Calculated properties

| compound | symmetry | case | functional | remark | result |
|---|---|---|---|---|---|
| NiPr2⁻ loss from TeCl(NiPr2)⁻ to form TeCl in the gas phase | - | - | ωB97M-V//ωB97X-D3(BJ) | not checked against measurements | 0 K dissociation energy 2.71 eV |
| dried a-SiO2 with strained, exposed Si atoms and 1.4 free OH groups per nm² | - | Si atom (bonded to 3 O and C) of intact adsorbed SiPh(OMe)3, coverage 0.69 per nm² | HSE06 ΔSCF on r2SCAN+rVV10 geometries | its lab check passed, but had no case like this; one small patch, and a learned potential made the glass; the surface is metastable, as it has a lower form; at best metastable, as a reacted form is lower | BE(Si 2p3/2) relative to E_vac of the surface prior to adsorption (single-line experimental calibration) 108.66 eV; Si 2p3/2 binding energy shift relative to the substrate peak -0.19 eV |
| amorphous gallium-zinc oxide (2:1 Ga:Zn) | - | Ga atom (bonded to 4 O; 3.55 Å from the defect) at an O vacancy (charge 0; the missing O was bonded to 2 Ga and 1 Zn; nearest metals Ga at 1.5 Å, Ga at 1.6 Å, Zn at 3.3 Å, Ga at 3.3 Å and Ga at 3.5 Å) | r2SCAN | not checked against measurements; a learned potential made the glass; with the core hole its sign may differ | initial-state contribution to the Ga 1s binding energy shift from the average over Ga atoms in the defect-free film -0.31 eV; Ga 1s binding energy shift without final-state effects, relative to the same atom in the absence of the defect -0.20 eV |
| a Ge dangling bond (backed by two Si and one Ge) with added F near the interface of SiO2 on relaxed Si0.75Ge0.25(001) | - | 0.9 Å into the Si0.75Ge0.25 from interface 1 | HSE06 | one site in one model; shallow levels aren't counted; a lower structure may be missing | sole stable charge state within the Si0.75Ge0.25 band gap 0.00 e |
| gaseous POF3 | - | name: phosphoryl fluoride | G0W0@ωB97X-D3(BJ)//ωB97X-D3(BJ) | not checked against measurements | IE of occupied level 7, numbered from the top with degenerate levels merged 21.0 eV; IE of occupied level 8, numbered from the top with degenerate levels merged 23.4 eV; IE of occupied level 9, numbered from the top with degenerate levels merged 32.4 eV; IE of occupied level 10, numbered from the top with degenerate levels merged 39.9 eV; IE of occupied level 11, numbered from the top with degenerate levels merged 41.5 eV |
| CH2CHCH on the Si-terminated (111) surface of NiSi2 precovered with 7.8 O/nm² | - | 1.15 nm² cell | rev-vdW-DF2 | the surface itself rearranges; the layer rearranges into a lower form than its reference; the layer has a lower arrangement that the search missed; the search may have missed a lower arrangement of the layer; may include a further rebuilding of the surface | minimum adsorbate–surface C–Si distance 1.90 Å; minimum adsorbate–surface C–Ni distance 2.14 Å; largest C-H bond length inside the adsorbate 1.11 Å; longest C–C bond in the adsorbed species 1.56 Å |
| loss of the cyclic C(CHCH3)CHCHCHCH ligand from adsorbed Rh(cyclo-C(CHCH3)CHCHCHCH) to the Rh(100) surface, leaving Rh* | - | - | RPBE//rev-vdW-DF2 | an adsorbate's ring lies on the surface, and has nearly left its metal; DFT didn't follow the whole path | barrier height from the adsorbed reactant to the transition state 0.74 eV |
| H-decorated V_Si near the HfO2/Si(001) interface | - | 3.1 Å into the Si from interface 1, the upper (001) face of Si against HfO2 | TASK | one site in one model; the passivant doesn't stay bonded at the defect; includes a wider rearrangement of the stack; its rebonding leaves an atom further out short of a bond; the defect moves or rebonds away from this site; its depth differs with its charge; the same calculation in HSE06 missed its lab check | ε(+3/+2) − E_VBM, Si 0.48 eV |
| Mo(110)-(2×1)-O surface, 0.5 ML O in threefold hollows | - | band of the rock of CH3 bonded to Si (mixed with the antisymmetric Si-C stretch of CH3 bonded to Si; the 3rd highest in wavenumber of 3 such; 3 modes per cell) at the reacting site after the step SiMe3(NMe2) → SiMe3* + NMe2*, 1.1 nm² cell | r2SCAN+rVV10 | not checked against measurements; the product may have lower forms | integrated IR absorption intensity per cell, polarised along the surface normal 0.0 km/mol |
| α-Al2O3 | R-3c | bismuth-for-aluminum substitution, charge +1, spin 1/2, about C3 symmetry, nucleus: O with 3 Al at 1.87 to 2.01 Å and 1 Bi at 2.22 Å, 2.22 Å from the atom with the most spin, mean of 3 alike | r2SCAN on HSE06 geometries | - | electric quadrupole interaction constant eQV_zz/h of O-17 2.26 MHz; integrated spin magnetization in the atom's Voronoi volume 0.059 electrons |
| gas-phase dissociative ionization e⁻ + Ru(acac)2(cod) → Ru(acac)(cod) + acac⁺ (rearranged) + 2 e⁻ | - | acac: acetylacetonato, cod: 1,5-cyclooctadiene | B2GP-PLYP-D3(BJ)//ωB97X-D3(BJ) | not checked against measurements | thermochemical threshold Eth(0 K) 11.34 eV |
| Rh(CH2CHCH2)(CO) + H2S → RhH(CH2CHCH2)(SH)(CO) (gas phase, oxidative addition) | - | - | PW6B95-D3(BJ)//ωB97X-D3(BJ) | the same calculation in ωB97M-V missed its lab check on activation energies; part of the path wasn't followed, so the barrier may be higher | activation enthalpy ΔH‡ at 298 K relative to separated reactants (singlet pathway) -78.2 kJ mol⁻¹ |
| F-exchanged Ge(100)-(2×1):H (one H per dimer atom) with 6.3 H per nm² converted to F | - | 1.28 nm² cell | r2SCAN+rVV10 | from a provisional projection | average back-bond ICOHP to Ge before surface modification (bonds that stay intact, surface Ge that receives 1 added F) -5.08 eV; mean ICOHP of remaining germanium–germanium back bonds after the modification at surface Ge attached to 1 added F -5.14 eV |
| hydroxylated bixbyite In2O3(111), with 3.4 bridging OH per nm² | - | reaction O-SnI3* + H2O → O-SnI2(OH)* + HI (co-reactant's ligand exchange; following O-H* + SnI4 → O-SnI3* + HI; the grafted Sn is bonded to one O and one OH of the surface), 1.78 nm² cell | transition-state theory on HSE06-D3(BJ)//r2SCAN+rVV10 | r2SCAN+rVV10 missed its lab check on barriers; a higher saddle may lie on the way; a lower path may exist; the barrier may be largely the molecule's release from another site; the products lie above the transition state | log10 r (r in s⁻¹ per free site), from the gas phase at 1 Torr and 200 °C -3.3; log10 r (r in s⁻¹ per free site), from the gas phase at 1 Torr and 300 °C -2.3; log10 r (r in s⁻¹ per free site), from the gas phase at 1 Torr and 400 °C -1.5; log10 of the rate coefficient in s⁻¹ for crossing the barrier out of the adsorbed state at 100 °C -6.9; log10 of the rate coefficient in s⁻¹ for crossing the barrier out of the adsorbed state at 200 °C -2.6; log10 of the rate coefficient in s⁻¹ for crossing the barrier out of the adsorbed state at 300 °C 0.2 |
| zinc-blende Si0.5Ge0.5 | - | v_Si-O_i, an ordered alloy, net spin 0 μB at charge 0 and 1 μB at charge -1 | r2SCAN | the same atoms are lower as another defect; such values missed their lab check | E_rel (q = 0, from the q = -1 geometry) 0.08 eV; dimensionless Huang–Rhys coupling constant S for the defect relaxing in charge state 0 from its charge -1 geometry 5.7; 1D effective phonon energy ħΩ, charge 0, 0/-1 CCD 14 meV; E_rel (q = -1, from the q = 0 geometry) 0.09 eV; dimensionless Huang–Rhys coupling constant S for the defect relaxing in charge state -1 from its charge 0 geometry 6.3; 1D effective phonon energy ħΩ, charge -1, 0/-1 CCD 14 meV |
| monoclinic HfO2 | P21/c | Al on Hf's site next to In on Hf's site, charge -1, spin 1/2, about C1 symmetry, nucleus: Hf with 7 O at 2.03 to 2.29 Å, 2.13 Å from the atom with the most spin | HSE06 | this charge is never the stable one | integrated spin magnetization in the atom's Voronoi volume -0.016 electrons; net s-electron spin within the atom's projector augmented-wave sphere -0.001 electrons; PAW-sphere p spin population of the atom -0.001 electrons; d-projected spin magnetization within the atom's PAW sphere -0.015 electrons |
| SiH3SiH2SiH2* on Co/Si-terminated CoSi(100) with Si* preadsorbed at 13.7 nm⁻² | - | 1.17 nm² cell | optB88-vdW//rev-vdW-DF2 | the same calculation in rev-vdW-DF2 missed its lab check on clean surfaces; an adsorbate has partly split; an adsorbed state may be short-lived; the clean surface was searched harder than the layer | ΔΔE_ads vs. clean surface (positive = weaker binding) 1.92 eV |
| β-ZrF4(100) with one added ZrF4 unit | - | reaction Zr* + 4 F* + 3 Hacnac(g) → ZrF(acnac)3(g) + 3 HF(g) (acnac = 4-iminopent-2-en-2-olate) at the added Zr atom (originally bonded to 6 F), 1.54 nm² cell | ωB97M-V//r2SCAN+rVV10 | r2SCAN+rVV10 missed its lab check on which materials etch | overall ΔE per removed atom 2.29 eV |
| interstitial O near the interfaces of the HfO2/SiO2/Si(110) structure | - | 1.6 Å into the amorphous HfO2 from interface 3, the second interface of SiO2 with HfO2, bonded to 2 Hf + 1 O at charge 0, bonded to 3 Hf at charge -2 | HISS | one site in one model; one charge is only metastable; the defect moves or rebonds away from this site; its depth differs with its charge; the same calculation in HSE06 missed its lab check | ε(-1/-2) − E_VBM, Si -0.89 eV |
| a-InGaZnO4 surface at a coverage of 6.9 OH/nm² | - | band of the Si-O stretch of O bonded to Ga and Si (one mode per cell) at the reacting site before the step O-Si(SiCl3)Cl2* + H2O → O-Si(SiCl3)Cl(OH)* + HCl (earlier: Si2Cl6 binds at O-H and loses Cl as HCl; SiCl3 = trichlorosilyl), 1.2 nm² cell | r2SCAN+rVV10 | one small patch, and a learned potential made the glass | d_avg of the bonds involved in the stretching mode 1.589 Å; Cartesian interatomic force constant along the bond 33.6 eV/Å² |
| Si–C cleavage reaction Si(OH)F2–CH3 + OH⁻ + N(CH3)4⁺ in water (cluster model of low-κ OSG) | - | 3 further explicit waters, etchant at 1 mol/L, its parts already together, associative path | ωB97M-V/C-PCM//B3LYP-D4 | this method missed its lab check | effective activation Gibbs energy at 25 °C (maximum rise above the lowest preceding minimum, reactants included) 145.6 kJ mol⁻¹; per-bond log10 TST rate (rate in s⁻¹) for 1 M preassociated etchant at T = 25 °C -12.7 |
| Mg at the Σ13 (431) symmetric tilt grain boundary about [-111] in fcc Cu | - | one solute atom per 0.98 nm² | PBEsol | the same calculation in r2SCAN missed its lab check | E_seg,min (from a bulk Cu substitutional site, negative if bound) -0.79 eV |
| amorphous In-Ga oxide (In:Ga = 1:2) | - | O atom (bonded to 3 Ga; 3.03 Å from the defect) at an O vacancy (charge 0; the missing O was bonded to 2 In and 2 Ga; nearest metals Ga at 1.5 Å, In at 1.8 Å, In at 2.2 Å, Ga at 2.5 Å and Ga at 3.7 Å) | LAK on r2SCAN geometries | such values missed their lab check; a learned potential made the glass | ¹⁷O quadrupole coupling C_Q (eQV_zz/h) 3.85 MHz |
| TiF4* + H* → TiF3* + HF* step on Al-terminated Al3Ti(110) bearing a H precoverage of 17.1 atoms per nm² | - | 1.4 nm² cell | harmonic transition-state theory on rev-vdW-DF2 | this method missed its lab check on clean surfaces' barriers; the layer rearranges into a higher form than its reference, and a lower one may exist; the search may have missed a lower arrangement of the layer; the barrier may be too low, as DFT didn't follow the whole path; a lower path may have been missed; a lower minimum lies just before the saddle; only an estimate, as no saddle converged; may be too fast, as any rise to the separated fragments isn't counted | log10 of the forward rate constant in s⁻¹ at 200 °C, per site at unit coverages -6.8; log10 of the forward rate constant in s⁻¹ at 300 °C, per site at unit coverages -3.4; log10 of the forward rate constant in s⁻¹ at 400 °C, per site at unit coverages -1.0 |